Simulation summary

PBEsol run on AlGaIn₂P₄ (Cm, #8), -3% biaxial strain in the (001) plane finished: mean atomic volume = 21.9 A^3/atom
RPBE run on ScInAl2O6 (R3), +2% biaxial strain in the (11-20) plane finished: mean atomic volume = 10.8 A^3/atom
revPBE run on Hf₂KLaO₆ (Amm2, #38) finished: mean atomic volume = 14.5 A^3/atom
PET-OMAD-S (machine-learned potential) run on Ag₃AsLi₃P (P3m1, #156) finished: mean atomic volume = 16.3 A^3/atom
PET-OMAD-S+D3(BJ) (machine-learned potential) run on AlBNSb (P6̄m2, #187) (remark: doubtful: it relaxed to a cell whose proportions differ from the given one's by over 8%) finished: mean atomic volume = 18.0 A^3/atom
PBEsol run on HfO₆SnZn₂ (R3, #146), at 4 GPa finished: mean atomic volume = 11.1 A^3/atom
WC run on CdHgSeTe (P3m1, #156) finished: mean atomic volume = 31.4 A^3/atom
PBE+D3(BJ) run on BiLiOS (P4/nmm, #129) finished: mean atomic volume = 16.0 A^3/atom